DFT results

[r2SCAN+rVV10] La5AsS4 (space group I4/mmm, no. 139): ε″ (interband, 0.5 eV) = 20, ε″ (interband, 0.75 eV) = 4.7, ε″ (interband, 1 eV) = 2.9, ε″ (interband, 1.25 eV) = 1.7, ε″ (interband, 1.5 eV) = 1.5, ε″ (interband, 2 eV) = 2.2
[r2SCAN+U] Ag3CrI2F6 (space group C2/m): magnetic moment per atom = 0.0 μ_B/atom
[r²SCAN] MnCr2GeSe6 (space group R3): nearest-neighbour Cr–Se distance = 2.52 Å, nearest-neighbour Ge–Se distance = 2.55 Å, nearest-neighbour Mn–Se distance = 2.58 Å
[r2SCAN+rVV10 shifted to the HSE06 gap] CuGaI3Br (space group P1, no. 1): refractive index n (λ → ∞) = 2.13, high-frequency dielectric constant = 4.54, index of refraction n for 589 nm light = 2.24, long-wavelength Δn = 0.066, birefringence Δn at 589 nm = 0.092, ν_d = 12